Simulation summary

Calculations on Cd2AsI (Pna21) with r2SCAN+rVV10 yield an E_f of -0.3 eV/atom.

With AMSET without the carriers' screening of phonons (r2SCAN's bands fitted to HSE06's, with spin-orbit coupling), we obtain for La3Cu3Bi4 (I-43d) (temperature: 900, bands: hse06, carriers: holes, doping: 19) an AMSET thermopower at 900 K for 10¹⁹ cm⁻³ hole doping of -1 μV/K, a maximum p-type power factor at 900 K from AMSET of 91.4 μW/(cm K²), a peak thermoelectric power factor (PF) for holes along the most favorable axis calculated with AMSET at 900 K of 91.4 μW/(cm K²), a p-type power factor anisotropy at 900 K (AMSET, best-axis peak over worst-axis value at the same doping) of 1.0 and a peak p-type ZT at 900 K with an assumed lattice thermal conductivity of 1.68.

Calculations on BaTiOF4 (C2) with r2SCANh (remark: without LO-TO splitting) yield a highest phonon wavenumber at q = 0 (without LO–TO splitting) of 761 1/cm.

Calculations on Sr7CaIr2O12 (R32) with r2SCAN with the gap of HSE06, with independent particles yield a thin-film extinction coefficient (k) at λ = 365 nm of 0.15 and a film n at 365 nm of 2.26.

With the bands' velocities (r2SCAN, with PBEsol's spin-orbit correction), we obtain for NaBaCu2Sb2 (P-3m1) (spin-orbit: if heavy) a plasma frequency (r2SCAN, with any SOC correction) of 3.46 eV.

With DFT (r2SCAN), we obtain for ZnPt3O7 (R-3) a calculated energy band gap of 1.8 eV.

With DFT (r2SCAN), we obtain for CaAl2S3 (C2/m) an average volume per atom of 25 Å3/atom.

With DFT (r2SCAN), we obtain for CuScTiBSe2 (P3m1) a total magnetic moment per atom of 0.0 μB/atom.

With DFT (r2SCAN), we obtain for Cu2ZnSiTeSe3 (Cm) a compression modulus of 67 GPa.

With hybrid DFT (HSE06), we obtain for TcTeSe (F-43m) a calculated smallest valence-to-conduction band separation at the same k-point of 0.63 eV.

With r2SCAN+U, we obtain for CaCo3Ti4O12 (R3) a ρ of 4.83 g/cm3 and an E_hull (compound itself excluded from the hull) of 32 meV/atom.

Calculations on a (01-12)-oriented CuAl3O2N2 surface (P-3m1) with r2SCAN+rVV10 yield a surface energy per unit area of 1.6 J/m2.

Calculations on powellite (CaMoO4) with hybrid DFT (HSE06) yield an E_f of -2.5 eV/atom. In experiments on it, the formation enthalpy is -1544.6 kJ/mol, or -2.6681 eV/atom (298 K).

With DFT (r2SCAN), we obtain for a (0 0 1)-oriented GaO surface (Imm2) (remark: may be polar) a surface energy per unit area of 1.1 J/m2.

Calculations on ordered Hg0.25Zn0.75Te (Pmn2_1) with r2SCAN+rVV10 yield a calculated energy band gap of 1.2 eV.

With r2SCAN+U, we obtain for CuPtF6 (P-1) (remark: the magnetic order is undecided) a maximum atomic magnetic moment μ_max of 0.82 μB, a μ0M of 0.12 T and a ferromagnetic stabilization energy relative to the lowest competing magnetic order of 0.0 meV per magnetic atom.

With r2SCAN0, of the electrons alone, at long wavelengths, we obtain for SrSc4Si5O17 (P21/m) a birefringence δ of 0.026 and an index of refraction (n) of 1.724.

With AMSET without the carriers' screening of phonons (r2SCAN's bands fitted to HSE06's, with spin-orbit coupling), we obtain for PbPtS3 (Pnma) (temperature: 600, bands: hse06, carriers: electrons, doping: 19) a μn at 600 K from AMSET of 20 cm² V⁻¹ s⁻¹, an electron drift mobility along the second-best axis at T = 600 K from AMSET of 16 cm² V⁻¹ s⁻¹, a relative contribution of polar optical phonons to electron scattering in the pure crystal at 600 K of 98 %, a Fröhlich scattering rate for electrons in the pristine material at 600 K of 141.8 per ps, an AMSET carrier mobility at an n-type doping level of 10¹⁹ cm⁻³ and T = 600 K of 19 cm² V⁻¹ s⁻¹ and an n-type electrical conductivity from AMSET at a carrier density of 10¹⁹ cm⁻³ and T = 600 K of 31 S/cm.

Calculations on Te8S (C2) (temperature: 600, bands: hse06, carriers: holes, doping: 19) with strained cells' levels (r2SCAN, without spin-orbit coupling) yield a deformation potential E_def of the valence band of 2.4 eV.

With hybrid DFT (HSE06), we obtain for In2RhTa3O6F12 (P-3) a calculated energy band gap of 4.3 eV.

Calculations on PtAuInBi (P3m1) with DFT (r2SCAN) yield an E_f of -0.3 eV/atom.

Calculations on GaSbS (Pbam) with hybrid DFT (HSE06) yield a calculated energy band gap of 1.7 eV.

With DFT (r2SCAN), we obtain for Sc20Zr7N26 (R3m) a compression modulus of 219 GPa.

Calculations on ZnBe3Se4 (P6_3mc) (temperature: 300) with DFT (r2SCAN) yield a r2SCAN BTE lattice thermal conductivity along c at 300 K of 24.31 W/(m K).

Calculations on LiMgTa2O4F (P-6c2) with DFT (r2SCAN) yield an average volume per atom of 11 Å3/atom.

With DFT (r2SCAN), we obtain for TlGa3Al4I16 (P1) a total magnetic moment per atom of 0.0 μB/atom.

Calculations on Ti3TaN4 (Pm-3m) with DFT (PBEsol) yield a total magnetic moment per atom of 0.0 μB/atom.

Calculations on the (110) surface of Sc3Pd2Au4 (I4/mmm) with DFT (r2SCAN) yield a vacuum work function of 4.0 eV.

Calculations on a (1 0 0)-oriented ScZr3Os4 surface (Im-3m) with DFT (PBEsol) yield a vacuum work function of 4.0 eV.

Calculations on Li2SiS3 (Cmc2_1) with DFT (r2SCAN) yield an average volume per atom of 20 Å3/atom.

Calculations on TiBi4 (P4/mcc) with the Boltzmann equation for a metal (r2SCAN, scaled by Ziman's formula, with PBEsol's spin-orbit correction) yield a phonon-limited resistivity at 77 K from the Ziman formula (r2SCAN, including any spin-orbit correction) of 27.03 μΩ·cm.

With r2SCAN+rVV10, we obtain for Ca3GeCl3 (Pm-3m) (remark: the magnetic order is undecided) a total magnetic moment per atom of 0.0 μB/atom.